First-principles data

HISS gives a defect pair of a P atom occupying a Si lattice site and a C vacancy in 4H-carborundum (on a hexagonal Si lattice site and a quasi-cubic C lattice site, total spin moment 1 μB in the 0 charge state and 0 μB in the -1 charge state) (remark: such values missed their lab check) a relaxation energy (charge 0, from the geometry of charge -1) of 0.63 eV, a Huang Rhys factor (charge 0, from the geometry of charge -1) of 19, an effective phonon energy (charge 0, along the 0/-1 configuration coordinate) of 29 meV, a relaxation energy (charge -1, from the geometry of charge 0) of 0.63 eV, a Huang Rhys factor (charge -1, from the geometry of charge 0) of 15 and an effective phonon energy (charge -1, along the 0/-1 configuration coordinate) of 38 meV.